DFT results

Formula & System & Theory & Remark & log10 diff. coeff. (m²/s) at 25 °C & log10 diff. coeff. (m²/s) at 100 °C & log10 diff. coeff. (m²/s) at 400 °C \\
\hline
additional Cl atom in a-Mo$_2$C & averaged over cells, tunneling neglected & RPBE + harmonic transition-state theory on rescaled r2SCAN geometries and vibrations & not checked against measurements; a site's energy may be too low, if the glass itself settled; a most stable site has a host atom moved to another place, and a lower one may have been missed; an unconverged hop may be higher; the glass itself settled at a site, which makes this unsure; mostly host atoms move at a saddle, so the prefactor is poor; for H in metallic glasses such barriers are mostly above the measured ones; a learned potential made the glass; may be off by several orders of magnitude & -60.9 & -50.0 & -30.8 \\